DFT results

Within DFT (r2SCAN), CaHf₂WO₈ [Cmmm] is found to have a volume of 12.6 Å^3/atom.

AcInF₆ [Fm3̄m] was studied in DFT (r2SCAN), where its Bader partial charge averaged over In sites equals 2.24 e, its Bader partial charge averaged over Ac sites equals 2.53 e and its Bader partial charge averaged over F sites equals -0.79 e.

Within r²SCAN+rVV10, PbCd₂Cl₆ [P3̄1m] is found to have a m_e* in the ab plane of 1.0 m_0 and an electron effective mass along c of 0.54 m_0.

Within r²SCAN+rVV10, NpH₂Cl₈ [C2/m] is found to have a magnitude of the Np spin magnetic moment with spin-orbit coupling of 1.23 Bohr magnetons and a net μ_spin (SOC) of 0.94 μB per formula unit.

Within r²SCAN+U, BaTi₆O₁₂ [C2/m] is found to have an electron occupation of the 5p subshell per barium atom of 5.9, an occupied Ba 5p band centre relative to the VBM of -13.66 eV, an electron occupation of the 3d subshell per titanium atom of 1.9, an occupied Ti 3d band centre relative to the VBM of -5.28 eV, an electron occupation of the 2p subshell per oxygen atom of 5.0 and an occupied O 2p band centre relative to the VBM of -5.03 eV.

Pd₆ZnAs₂ [C2/m] was studied in DFT (r2SCAN), where its bandwidth of hyperbolic dispersion equals 0.00 eV and its mean imaginary part of the interband dielectric function from 800 to 2500 nm equals 48.

K₂Rh₂NpSe₆ [C2/m] was studied in r²SCAN+rVV10, where its conduction-band effective mass along b equals 1.5 m_0, its electron m* at 14° relative to the c axis equals 2.4 m_0 and its conduction-band effective mass 14° off the bc-plane normal equals 3.6 m_0.

Within DFT (r2SCAN), Ba2CaMnN4 [Pbca] is found to have an absolute value of eQV_zz/h at the manganese nucleus of 33.0 MHz and a highest zero-field quadrupole resonance frequency of the Mn nuclei of 8.96 MHz.

Ti₄CoNi [P4/mmm] was studied in DFT (r2SCAN), where its density of states at the Fermi energy equals 0.73 per eV per atom.

Within DFT (r2SCAN), HfSiAs [P4/nmm] is found to have an E_form of -0.75 eV/atom.

Within DFT (r2SCAN), ordered W₀.₅Mo₀.₅Rh [Pmm2] is found to have a N_5d(E_F) of W in states/(eV·W atom) of 0.73, a N_4d(E_F) of Mo in states/(eV·Mo atom) of 0.87 and a N_4d(E_F) of Rh in states/(eV·Rh atom) of 0.45.

Within hybrid DFT (HSE06), AgInHfTe₃ [Cmcm] is found to have a calculated E_g of 0.37 eV.